1. MnFe2NiAl2 (Amm2): DFT (PBEsol) ΔH_f -0.21 eV/atom
2. MgHfO3 (Pc): r2SCAN meta-GGA ΔH_f -3.39 eV/atom
3. MnCo2B (Amm2): r2SCAN meta-GGA ΔH_f -0.09 eV/atom
4. Mg2Ti(CN2)N2 (P-3m1): r2SCAN+rVV10 ΔH_f -1.18 eV/atom
5. Ca4SnBi4 (Fd-3m): r2SCAN meta-GGA ΔH_f -0.66 eV/atom
6. Fe3Ni24AlSi4 (Pm-3m): r2SCAN meta-GGA ΔH_f -0.29 eV/atom
7. Cu2FeAlTe4 (P-4m2): HSE06 hybrid DFT ΔH_f -0.35 eV/atom
8. Cr2Ga3Si (P4/mmm): r2SCAN meta-GGA ΔH_f -0.04 eV/atom